Computed values

non-SCC DFTB (tight binding) run on α-cristobalite SiO2 (P43212), (100) surface, 7.6 Å film finished: surface energy γ = 0.56 J/m² [measured: SiO2 (amorphous): mean surface energy = 0.27 J/m² (surface enthalpy)]
SevenNet-l3i5+D3(BJ) (machine-learned potential) run on tetragonal hafnium germanate (I4₁/a, no. 88), (001) surface, 10.6 Å thick finished: surface energy γ = 1.25 J/m²
PET-OMAD-S (machine-learned potential) run on CrSi2-type HfSn₂, (0001) surface, 12.8 Å thick finished: surface energy γ = 1.23 J/m²
PBEsol run on Li2SnN2 (P-3m1), (11-20) surface, 8.1 Å film finished: surface energy γ = 1.56 J/m²
PBE run on rhombohedral iron palladium (R3̄m, no. 166), (112̄0) surface, 6.8 Å thick finished: surface energy γ = 1.67 J/m²
PBEsol run on hexagonal NaIn₂ (P6/mmm, no. 191), (101̄1) surface, 13.8 Å thick (remark: doubtful: it includes the strain energy of another functional's geometry) finished: surface energy γ = 0.40 J/m²
LDA run on TiSi2-type titanium digermanide, (100) surface, 3.7 Å thick (remark: doubtful: it includes the strain energy of another functional's geometry) finished: surface energy γ = 1.72 J/m²
PBE run on gamma-TiCu, (001) surface, 17.5 Å thick (remark: doubtful: it includes the strain energy of another functional's geometry) finished: surface energy γ = 2.49 J/m²
BLYP run on orthorhombic ScTaAl₂ (Pmn2₁, no. 31), (100) surface, 3.8 Å thick (remark: doubtful: it includes the strain energy of another functional's geometry) finished: surface energy γ = 1.18 J/m²
PBE run on rhombohedral Al₂AsSb (R3m, no. 160), (112̄0) surface, 8.5 Å thick finished: surface energy γ = 0.54 J/m²
PBEsol run on hcp zinc (P6₃/mmc, no. 194), (101̄0) surface, 11.5 Å thick (remark: doubtful: it includes the strain energy of another functional's geometry) finished: surface energy γ = 0.90 J/m² [measured: Zn (P63/mmc): mean surface energy = 0.83 J/m² (at melting point)]
PBEsol run on rutile CrO2 (P42/mnm), (100) surface, 6.6 Å film finished: surface energy γ = 1.19 J/m²